formula; symmetry; system; method; remark; result
Ti3HfC3Si; R3m; +1% uniaxial strain parallel to [0001]; SOGGA; -; average DOS within approximately ±0.2 eV of the Fermi level 0.310 states/eV per atom
Hg3S2Te; P6_3mc; -; DFT-r2SCAN; -; B0 50 GPa
Sn2CaTe3; P-3m1; +2% biaxial strain in (0001), no Poisson relaxation; DFT-PBEsol; -; conduction-band effective mass 0.16 mₑ
Ni4Y2MgSi3; P-4m2; -; PET-OMat-S (machine-learned potential); without LO-TO splitting; highest Γ-point phonon frequency 363 cm^-1
VHf5C6; C2/m; -; DFT-r2SCAN; -; "unit-cell edge length a 5.586 Å; lattice parameter b 9.679 Å; unit cell dimension c 5.587 Å; density 11.84 g/cm3; nearest-neighbor distance averaged over all atoms 2.247 Å; lattice parameter β (conventional cell) 109.5 deg"
Bi4SrO6Br2; I4/mmm; -; optB86b-vdW; doubtful: it includes the strain energy of another functional's geometry; formation energy -1.64 eV per atom
Pt2HfSe5Te; P3m1; with the lattice vectors of VPt2Se5Te; DFT-HSE06; -; computed VBM–CBM gap 0.00 eV
SnIn3Sc3Se8; R-3m; at 4 gigapascals; DFT-HSE06; -; computed VBM–CBM gap 0.00 eV
V3Mg2O8; C2/m; -; DFT-HSE06; -; "unit-cell edge length a 10.56 Å; lattice parameter b 5.706 Å; unit cell dimension c 4.772 Å; density 4.112 g/cm3; nearest-neighbor distance averaged over all atoms 1.864 Å; lattice parameter β (conventional cell) 112.3 deg"
SbAuF6; Fm-3m; -; DFT-r2SCAN; doubtful; direction-averaged hole mass mh (harmonic mean) 2.361 mₑ
Nb2SN; P6_3/mmc; -; PET-OMat-S (machine-learned potential); -; "VRH shear modulus G 43.81 GPa; Young's modulus (Voigt–Reuss–Hill average) 120.2 GPa; single-crystal elastic constant C11 177.2 GPa; single-crystal elastic constant C12 132.9 GPa; single-crystal elastic constant C13 136.8 GPa; single-crystal elastic constant C33 265.0 GPa"
thoreaulite (SnTa2O6); -; at 20 gigapascals; DFT-r2SCAN; -; direction-averaged hole mass mh (harmonic mean) 0.606 mₑ